First-principles data

Task: estimate the HSE06+D3(BJ)//r²SCAN+rVV10 result for Sb_6/ML-MoSe2 (ML = monolayer) (lowest-lying isomer found, unreacted with the support) (remark: the same calculation in r2SCAN+rVV10 missed its lab check).
Answer: binding energy per atom against isolated adatoms (positive if bound) 2.07 eV, binding energy per atom against free atoms (positive if bound) 2.56 eV and energy to split into adsorbed clusters of 4 and 2 atoms 1.50 eV

Task: estimate the RPBE result for a 5-atom Bi cluster on Ag(111) (lowest form found, unreacted with the surface) (remark: the same calculation in r2SCAN+rVV10 missed its lab check).
Answer: binding energy per atom against isolated adatoms (positive if bound) 0.41 eV, energy to detach one atom as an isolated adatom 0.33 eV, binding energy per atom against free atoms (positive if bound) 2.28 eV and energy to split into adsorbed clusters of 3 and 2 atoms 0.32 eV

Q: What does rev-vdW-DF2 give for a 3-atom Ir cluster on bare Si(100), with buckled dimers (p(2×2)) (lowest form found, including any reaction with the surface) (remark: the same calculation in r2SCAN+rVV10 missed its lab check; an atom lies within the surface; the lowest form lies wholly beneath the top layer; it reacts with the surface, and a lower structure may well be missing)?
A: The binding energy per atom against isolated adatoms (positive if bound) is 0.30 eV and the energy per atom relative to the bulk metal is -0.04 eV.

Q: What does PBEsol give for Fe_3 on ML 1T-SnS2 (lowest-energy motif found, surface reactions not excluded) (remark: the same calculation in r2SCAN+rVV10 missed its lab check; an atom lies within the surface; it reacts with the surface, and a lower structure may well be missing)?
A: The binding energy per atom against isolated adatoms (positive if bound) is 0.52 eV, the energy per atom relative to the bulk metal is 0.45 eV and the binding energy per atom against free atoms (positive if bound) is 5.21 eV.